PBEsol gives RbCd2BO3Cl2 [R32] an average volume per atom of 25.0 Å³ per atom.
MACE-MPA-0 (machine-learned potential) predicts that Ni6InSb [P-6m2] has a Voigt–Reuss–Hill shear modulus of 63.17 GPa, a VRH Young's modulus of 167.3 GPa, a highest zone-center phonon frequency of the computed cell of 233.7 cm-1, an E_mix (ref. Ni3In and Ni3Sb, both P63/mmc) of -12.53 meV/atom, a VRH Poisson's ratio of 0.325 and a longitudinal sound velocity vl (polycrystalline) of 5.071 km/s.